| Formula | Symmetry | System | Theory | Remark | Formation energy per atom [eV atom⁻¹] |
|---|---|---|---|---|---|
| ScGaN2 | P4/mmm | - | GGA-PBE | - | -1.08 |
| MgSnO2 | P21/m | - | PBE+D3(BJ) | - | -1.88 |
| CuNi2Sn | Fm-3m | - | SevenNet-l3i5 (machine-learned potential) | - | -0.16 |
| O4SnTi | P6_3mc | - | GGA-PBE | doubtful: it includes the strain energy of another functional's geometry | -2.14 |
| Ba2AlTaO6 (barium aluminum tantalate) | Fm-3m | started as R-3 | GGA-PBEsol | - | -3.12 |
| AgAlCuNi | F-43m | - | r²SCAN+rVV10 | doubtful: it includes the strain energy of another functional's geometry | -0.04 |
| Ga4SSe3 | P3m1 | - | PBE+D3(BJ) | - | -0.59 |
| CuGaOS | P3m1 | - | GGA-PBEsol | - | -0.75 |